According to DD-r2SCANH with spin-orbit coupling, orthorhombic Y$_2$Te$_3$ (Fddd) has a theoretical band-gap energy of 1.24 eV.
According to r2SCAN+rVV10, tetragonal CaGa$_2$Te$_4$ (I422) (temperature: 300) has a lattice thermal conductivity along the most conductive direction at 300 K (BTE, r2SCAN) of 2.45 W/m-K, an isotropic average of the lattice thermal conductivity tensor at 300 K without isotopic disorder (phonon Boltzmann equation, r2SCAN meta-GGA) of 1.42 W/m-K, a r2SCAN BTE 4ph share of heat-carrying phonon scattering at T = 300 K of 11.9 %, a phonon mean free path at 50% cumulative lattice thermal conductivity at 300 K (BTE, r2SCAN) of 16.2 nm, a κ$_L$ along a at 300 K (BTE, r2SCAN) of 0.86 W/m-K and a BTE-calculated b-direction phonon thermal conductivity κ$_{ph}$ at 300 K in r2SCAN of 0.86 W/m-K.
At the DFT-r2SCAN level, hexagonal Ca$_2$Co$_{12}$P$_7$ (P$\bar{6}$) shows a largest atomic magnetic moment of 1.36 μ_B, a net magnetization of 0.35 T, an abs((N_↑ − N_↓)/(N_↑ + N_↓)) at E$_F$ of 45 % and an energy change from FM to the most stable non-FM ordering of 22 meV per magnetic atom.
According to r2SCAN+rVV10, monoclinic NaSbS$_2$ (010) (C2/m) has an E$_{surf}$ of 0.31 J m-2.